Calculated properties

monoclinic ZrO2 (P21/c), N-on-O substitution next to a Mg-on-Zr substitution, charge +2, spin 1/2, on the O site with 3 Zr at a mean 2.09 Å, about C1 symmetry, nucleus: Zr with 7 O at 2.09 to 2.28 Å, 3.31 Å from the atom with the most spin by r²SCAN on HSE06 geometries (remark: the isotropic part is numerically unsure by about 3 MHz; the isotropic part lacks core polarization; in a test radical the isotropic part was over 25% off the all-electron value) → ⁹¹Zr isotropic hyperfine coupling constant -16.5 MHz
ordered Hf0.5Zr0.5O2 (Pc), Y-on-Zr substitution next to a Ta-on-Hf substitution, polar orthorhombic phase, Hf and Zr in alternate (001) planes, charge -1, spin 1/2, about C1 symmetry, nucleus: Zr with 7 O at 2.05 to 2.25 Å, 3.46 Å from the atom with the most spin by PBEsol on HSE06 geometries (remark: hardly checked against measurements for such a metal; the isotropic part is numerically unsure by about 3 MHz; the isotropic part lacks core polarization) → ⁹¹Zr isotropic hyperfine coupling constant -9.50 MHz